Task: estimate the r²SCAN+D3(BJ) result for As3S3O2 [I4/mmm] (remark: without LO-TO splitting).
Answer: top optical phonon 562 cm-1

Q: What does GGA-PBEsol give for Zr6MnIn2 [P-62m]?
A: The bulk modulus is 104 GPa.

Task: estimate the PBEsol+D3 result for LaAgOSe [P4/nmm] (-1% uniaxial strain along [001]).
Answer: volume 18.6 Å³/atom

Task: estimate the GGA-PBEsol result for AgCu2AsS4 [Pmn21].
Answer: lowest optical phonon at the zone centre (negative if imaginary) 41.56 cm⁻¹

Q: What does r²SCAN+D3(BJ) give for SiTe₂ (silicon ditelluride) [Ibam] (+1.5% biaxial strain in the (001) plane, other dimensions held)?
A: The lowest optical phonon at the zone centre (negative if imaginary) is 40.01 cm⁻¹.

Task: estimate the LDA result for Ba2PbSrO4 [P4/mmm].
Answer: volume 18.4 Å³/atom

Q: What does HSE give for SrCo₂Sn₂ [I4/mmm]?
A: The lowest optical phonon at the zone centre (negative if imaginary) is 103.1 cm⁻¹.

Q: What does HSE give for InAlPAs [R3m] (at 1 GPa)?
A: The calculated band gap is 2.09 eV.